| Formula | System | Method | Remark | Acidity constant pK_a at 25 °C |
|---|---|---|---|---|
| conversion of [Te(HO2)(OH)3(H2O)] to [TeO(HO2)(OH)2]⁻ in water by H⁺ dissociation coupled with H2O elimination | ligand, in any protonation state: peroxide | PBE0-D3(BJ)/SMD//B3LYP-D4 with 12 explicit outer waters | the same calculation in ωB97M-V/SMD missed its lab check; the method's mean absolute error on like measurements is 2.2 log units | 3.7 |